DFT results

Q: What does GGA-PBEsol give for NbMo$_{3}$ [#123]?
A: The elastic Debye temperature is 444.9 K.

Q: What does PET-OMAD-S (machine-learned potential) give for BeSnPAs [#24]?
A: The bulk modulus is 68 GPa.

Task: estimate the PET-OMat-S (machine-learned potential) result for HfZnNi [I4mm].
Answer: elastic constant C44 43.14 GPa, Poisson's ratio (Hill average) 0.379, longitudinal speed of sound in a polycrystal 3.996 km/s, transverse speed of sound in a polycrystal 1.765 km/s and elastic Debye temperature 238.6 K

Q: What does SevenNet-l3i5 (machine-learned potential) give for NbVMo [#156]?
A: The lowest optical phonon at the zone centre (negative if imaginary) is 124.8 cm⁻¹.

Q: What does GGA-PBEsol give for Au$_{2}$Ag$_{3}$ [#139] (external pressure of 3 GPa)?
A: The volume is 16.5 Å³/atom.

Q: What does r²SCAN+D3(BJ)-ATM+SOC give for Ag2CdGeTe4 [I-42m]?
A: The calculated band gap is 0.00 eV.

Task: estimate the PET-MAD-S 1.6 (machine-learned potential) result for BaW$_{2}$O$_{6}$ [#12] (remark: without LO-TO splitting).
Answer: highest zone-center phonon frequency 765 cm-1

Task: estimate the GGA-PBEsol result for Ag$_{2}$SnPbBr$_{6}$ [#8].
Answer: formation energy -0.71 eV/atom

Task: estimate the r²SCAN+D3(BJ) result for ZrTe2 [R-3m] (+1.2% uniaxial strain along [11-20]).
Answer: density of states within about 0.2 eV of the Fermi level 0.198 states/eV per atom, mean Fermi velocity 4.186 10⁵ m/s, energy relative to the unstrained cell 0.980 meV/atom and uniaxial stress, positive in tension 0.834 GPa

Q: What does HSE06+BSE give for Sr2MoWO8 [I-4]?
A: The binding energy of the lowest direct exciton is 1.950 eV, the energy of the lowest bright exciton is 4.460 eV and the refractive index at 589 nm with excitons is 1.967.

Q: What does LDA give for Mg3CdSe4 [P-4m2]?
A: The lowest optical phonon at the zone centre (negative if imaginary) is 43.88 cm⁻¹.

Q: What does MS-PBEl give for TaWMoN$_{3}$ [#146]?
A: The density of states within about 0.2 eV of the Fermi level is 0.473 states/eV per atom.

Task: estimate the HSE result for CrMo$_{2}$Os$_{6}$Si$_{3}$ [#71].
Answer: calculated band gap 0.00 eV

Q: What does TPSS give for PbHgSe$_{2}$ [#160]?
A: The hole mass (harmonic mean over directions) is 1.097 m_e.

Task: estimate the r²SCAN result for GeSi$_{2}$ [#164] (external pressure of 1 GPa).
Answer: change in volume -1.089 %

Task: estimate the LDA result for Ag$_{3}$AuIn$_{8}$ [#221].
Answer: volume 22.4 Å³/atom

Q: What does BLYP give for Sr$_{3}$In$_{2}$SnGe [#44] (lattice parameters set to Sr$_{3}$Al$_{2}$SnGe values)?
A: The density of states within about 0.2 eV of the Fermi level is 0.289 states/eV per atom.

Q: What does r²SCAN give for SrMgZnGa2 [I-4m2]?
A: The lowest optical phonon at the zone centre (negative if imaginary) is 95.13 cm⁻¹.

Q: What does HSE give for CaGa$_{2}$SiN$_{4}$ [#121] (external pressure of 3 GPa)?
A: The calculated smallest direct gap is 3.532 eV.

Q: What does PET-MAD-S 1.6 (machine-learned potential) give for NbSbP2O10 [P4mm]?
A: The volume is 11.7 Å³/atom.

Task: estimate the PET-OMAD-S (machine-learned potential) result for CdTl$_{4}$P$_{4}$S [#160].
Answer: bulk modulus 52 GPa

Q: What does LDA give for beta-SrBr$_{2}$?
A: The calculated smallest direct gap is 4.098 eV.

Q: What does GGA-PBEsol give for Ti$_{2}$PtAu [#123] (lattice parameters set to Ti$_{2}$PtPd values)?
A: The mean distance to the nearest neighbour is 2.753 Å and the mean distance from the Au site to its 12 nearest neighbours is 2.765 Å.

Q: What does r²SCAN give for Ca$_{3}$IrC$_{4}$ [#12]?
A: The density of states within about 0.2 eV of the Fermi level is 0.231 states/eV per atom.